BaSnP in P4/nmm
functional: DFT (r2SCAN)
cell volume per atom: 32.7 Å3/atom

tetragonal Rb1 Sb2 Zn2 in I4/mmm, tetragonal
functional: DFT (r2SCAN)
magnetic moment per atom: 0.00 μ_B/atom

2H Cu3Al martensite
functional: DFT (r2SCAN)
cell volume per atom: 12.1 Å3/atom

triclinic Er1 Na1 P2 S6 in P-1, triclinic
functional: r2SCAN+rVV10
density ρ: 3.39 g/cm³
energy relative to competing phases: -39 meV atom⁻¹

Tl2Ge2Se5 in C2/c
functional: r2SCAN+rVV10
calculated direct band gap: 1.80 eV

orthorhombic B1 Ca1 Ga1 O4 in Ccc2, orthorhombic
functional: DFT (r2SCAN)
density ρ: 3.26 g/cm³
energy relative to competing phases: 12 meV atom⁻¹
cohesive energy: 5.89 eV/atom

tetragonal Be16 C1 Ga16 Ir28 Os4 in I4mm, tetragonal, no spin
functional: DFT (r2SCAN)
cell volume per atom: 12.4 Å3/atom

ScAl3 in P63/mmc
functional: DFT (r2SCAN)
cell volume per atom: 17.2 Å3/atom